Computed values

Calculations on PtRuTa2 [C2/m, monoclinic] with PET-OMat-S (machine-learned potential) yield an E_f of -0.45 eV atom⁻¹.
Calculations on CuFeCoGe2 [Pmma] with DFT (PBEsol) yield an E_f of -0.21 eV atom⁻¹.
Calculations on Au2PdSn [I-4m2, tetragonal] with DFT-LDA (remark: doubtful: it includes the strain energy of another functional's geometry) yield an E_f of -0.21 eV atom⁻¹.
With MACE-MPA-0 (machine-learned potential), we obtain for Sc2SbBi [Pbcm] an E_f of -0.80 eV atom⁻¹.
With vdW-DF-cx, we obtain for WCoGe2Si2 [P4/mmm] (remark: doubtful: it includes the strain energy of another functional's geometry) an E_f of -0.04 eV atom⁻¹.
With DFT (r2SCAN), we obtain for CuMg3O4 [Pm-3m, cubic] an E_f of -2.45 eV atom⁻¹.
Calculations on As2S4Sr [P1, triclinic] with DFT (r2SCAN) yield an E_f of -0.80 eV atom⁻¹.
Calculations on CuFeNi2Ru2 [C2, monoclinic] with rVV10 (remark: not the ground state; doubtful: it includes the strain energy of another functional's geometry) yield an E_f of 0.21 eV atom⁻¹.
In the lab, AgGaSe2 (I-42d) shows a formation enthalpy of -239.4 kJ/mol (298 K, EMF). Calculations on chalcopyrite AgGaSe2 [I-42d] with SOGGA yield an E_f of -0.38 eV atom⁻¹.
With DFT (r2SCAN), we obtain for Co4Mn [I4/m, tetragonal] an E_f of -0.02 eV atom⁻¹.
With MACE-MPA-0 (machine-learned potential), we obtain for MnNi3SeTe3 [R3m, rhombohedral] an E_f of -0.23 eV atom⁻¹.
Calculations on BiIn2Te [Cmcm, orthorhombic] with DFT-LDA (remark: doubtful: it includes the strain energy of another functional's geometry) yield an E_f of -0.07 eV atom⁻¹.
Calculations on B8LaUW2 [Amm2, orthorhombic] with MS0 (remark: doubtful: it includes the strain energy of another functional's geometry) yield an E_f of -0.36 eV atom⁻¹.
With MACE-MPA-0 (machine-learned potential), we obtain for Ni4Au2Cu2Ag [Cm] an E_f of 0.11 eV atom⁻¹.
Calculations on CuRu6Ta5 [Immm, orthorhombic] with PET-OMat-S (machine-learned potential) yield an E_f of -0.31 eV atom⁻¹.
With hybrid DFT (HSE06), we obtain for Hf3Se [I-4, tetragonal] (remark: doubtful: it includes the strain energy of another functional's geometry) an E_f of -0.63 eV atom⁻¹.
With optB88-vdW, we obtain for MnNiSe3 [R-3, rhombohedral] (remark: not the ground state; doubtful: it includes the strain energy of another functional's geometry) an E_f of -0.32 eV atom⁻¹.
With DFT (PBEsol), we obtain for CdInAsS [R3m] an E_f of -0.40 eV atom⁻¹.
Calculations on NbNi6V [P-6m2, hexagonal] with hybrid DFT (HSE06) yield an E_f of -0.14 eV atom⁻¹.
Calculations on AuP8Pd3 [R-3, rhombohedral] with LAK yield an E_f of -0.15 eV atom⁻¹.
With DFT (r2SCAN), we obtain for Ga3N2P [C2] an E_f of -0.46 eV atom⁻¹.
With optB88-vdW, we obtain for Au2SbSr2 [P4/mbm, tetragonal] (remark: doubtful: it includes the strain energy of another functional's geometry) an E_f of -0.85 eV atom⁻¹.
Calculations on As2In5N2P [R3m, rhombohedral] with DFT (r2SCAN) yield an E_f of -0.06 eV atom⁻¹.
Calculations on Ca4CuIr [C2/c, monoclinic] with hybrid DFT (HSE06) (remark: doubtful: it includes the strain energy of another functional's geometry) yield an E_f of -0.20 eV atom⁻¹.